We ran r²SCAN on the C11b MoSi2(110) / 4 atomic planes of rock-salt TiN(001) / C11b MoSi2(110) junction (bottom/middle/top, surface cell ratio 6:12:6, ε<sub>max</sub> = 2.5%, in-plane rotation of close-packed rows between adjacent crystals 3° (lower interface), 3° (upper interface)) (remark: an idealized interface) and found that its interlayer distance between TiN and the upper MoSi<sub>2</sub> is 2.56 Å, its min. N-Si interatomic distance, TiN/MoSi<sub>2</sub> (top interface) is 2.64 Å, its min. N-Mo interatomic distance, TiN/MoSi<sub>2</sub> (top interface) is 2.35 Å, its min. Ti-Si interatomic distance, TiN/MoSi<sub>2</sub> (top interface) is 2.55 Å and its min. Ti-Mo interatomic distance, TiN/MoSi<sub>2</sub> (top interface) is 2.78 Å. We ran r²SCAN on the fcc Ir(111)/bcc Mo(110)/fcc Ir(111) sandwich with 7 atomic layers of Mo (bottom-to-top order, 15:14:15 commensurate interface supercell (surface cells per layer), max. strain 1.4%, layer-to-layer twist of close-packed rows 11°, then 11°, top and bottom electrodes aligned) (remark: an idealized interface) and found that its out-of-plane separation Δz between adjacent Mo and upper Ir layers is 2.29 Å and its separation of the closest Mo–Ir atom pair across the boundary between the Mo and the upper Ir is 2.48 Å. When the junction of face-centered cubic copper (111) with ScAl(110) in the CsCl structure (written bottom/top, 20:7 surface unit cells matched, mismatch strain up to 0.9%, each crystal twisted by 6° from the previous one (close-packed rows)) is calculated with r²SCAN (remark: an idealized interface), the d<sub>int</sub> between the lower Cu and the upper ScAl is 2.21 Å, the smallest Cu–Al spacing between the lower Cu and the upper ScAl is 2.38 Å and the smallest Cu–Sc spacing between the lower Cu and the upper ScAl is 2.53 Å. When the fcc Cu(001) / 4 atomic planes of rock-salt TiN(001) / fcc Cu(001) junction (bottom/middle/top, surface cell ratio 13:10:13, ε<sub>max</sub> = 2.4%, in-plane rotation of close-packed rows between adjacent crystals 15° (lower interface), 15° (upper interface)) is calculated with r²SCAN (remark: an idealized interface), the interplanar separation across the TiN/upper Cu interface is 2.24 Å, the minimum N-Cu distance at the interface between the TiN and the upper Cu is 2.05 Å and the minimum Ti-Cu distance at the interface between the TiN and the upper Cu is 2.64 Å.